Calculations on F<sub>O</sub> in ordered Hf<sub>0.5</sub>Zr<sub>0.5</sub>O<sub>2</sub> in Pc, No. 7 (on the O site with 1 Hf + 2 Zr neighbours at a mean 2.11 Å, net spin 1 μB at charge 0 and 0 μB at charge -1) with DD-r²SCAN (remark: a lower electronic state was found; such barriers missed their lab check, and real ones can be far lower) yield a classical capture barrier from the configuration-coordinate curves (electron capture at charge 0) of 0.09 eV and a Marcus capture barrier (electron capture at charge 0) of 0.08 eV.